Calculated properties

Formula, Case, Method, Remark, ¹¹⁵In quadrupole coupling C_Q (eQV_zz/h) [MHz], η_Q
non-crystalline InGaZnO4 formed by cooling at 270 kelvin per picosecond, "In atom (bonded to 5 O at 2.07 to 2.33 Å) (the higher in coupling of 2 such), quenched sample no. 4, free of defects", r²SCAN, "such values missed their lab check, which had only other elements; a learned potential made the glass", 422, 0.47